Simulation summary

Task: estimate the full matrix elements in PBEsol, on HSE06's bands result for zinc-blende BeO (carriers: holes).
Answer: hole mobility from full matrix elements 75 cm²/(V s)

Q: What does full matrix elements in PBEsol, on HSE06's bands give for Ba2AuBi (space group #225) (carriers: holes)?
A: The hole mobility from full matrix elements is 330 cm²/(V s).

Q: What does full matrix elements in PBEsol, on HSE06's bands give for MgH2 (space group I41/amd) (carriers: holes)?
A: The hole mobility from full matrix elements is 130 cm²/(V s).

Task: estimate the full matrix elements in PBEsol, on HSE06's bands result for WB2Se3S (space group #156) (carriers: holes).
Answer: hole mobility from full matrix elements 820 cm²/(V s)

Q: What does full matrix elements in PBEsol, on HSE06's bands give for PbI2 (space group P63/mmc) (carriers: holes)?
A: The hole mobility from full matrix elements is 8 cm²/(V s).

Q: What does full matrix elements in PBEsol, on HSE06's bands give for NaScS2 (space group #194) (carriers: holes)?
A: The hole mobility from full matrix elements is 32 cm²/(V s).

Task: estimate the full matrix elements in PBEsol, on HSE06's bands result for NaH (space group #194) (carriers: holes).
Answer: hole mobility from full matrix elements 11 cm²/(V s)

Task: estimate the full matrix elements in PBEsol, on HSE06's bands result for zinc-blende BeS (space group #216) (carriers: holes).
Answer: hole mobility from full matrix elements 140 cm²/(V s)

Task: estimate the full matrix elements in PBEsol, on HSE06's bands result for Na2Te (space group #225).
Answer: hole mobility from full matrix elements 7 cm²/(V s)

Task: estimate the full matrix elements in PBEsol, on HSE06's bands result for BN (space group #216) (carriers: holes).
Answer: hole mobility from full matrix elements 390 cm²/(V s)

Q: What does full matrix elements in PBEsol, on HSE06's bands give for LiH (space group #194) (carriers: holes)?
A: The hole mobility from full matrix elements is 260 cm²/(V s).

Q: What does full matrix elements in PBEsol, on HSE06's bands give for AlSb (space group F-43m) (carriers: holes)?
A: The hole mobility from full matrix elements is 520 cm²/(V s).

Q: What does full matrix elements in PBEsol, on HSE06's bands give for zinc-blende AlN (carriers: holes)?
A: The hole mobility from full matrix elements is 26 cm²/(V s).

Task: estimate the full matrix elements in PBEsol, on HSE06's bands result for ordered LiAlTe1.5Se0.5 (space group #5) (carriers: holes).
Answer: hole mobility from full matrix elements 75 cm²/(V s)